GaN (P63mc), Sc on Ga's site at the threading edge (a-type) dislocation, Burgers vector 1/3⟨11-20⟩, line along [0001], glide plane (1-100), core structure: 8 ring, one defect per 10.4 Å of line by r²SCAN => nearest-neighbor distance of Sc at the dislocation core, charge state 0 2.06 Å, Löwdin atomic charge of Sc at the dislocation core (defect charge state 0) 1.31 e, lowest-energy site to core center distance (q = 0) 2.2 Å, Voronoi excess volume, before segregation, of its most favourable core site at charge 0 10.7 %